Calculated properties

Task: estimate the rev-vdW-DF2 result for IrH(CO)4 adsorbed on Ir(111) precovered with 7.8 O per nm² (1.03 nm² cell) (remark: the layer rearranges into a higher form than its reference, and a lower one may exist; an adsorbed state may be short-lived).
Answer: nearest-neighbour distance from adsorbate Ir to surface Ir 2.71 Å, nearest-neighbour C_ads–Ir_surf distance 1.95 Å, nearest-neighbour H_ads–Ir_surf distance 1.70 Å, largest Ir-C bond length inside the adsorbate 2.24 Å, largest C-O bond length inside the adsorbate 1.18 Å and intramolecular Ir–H bond length of the adsorbed species 1.88 Å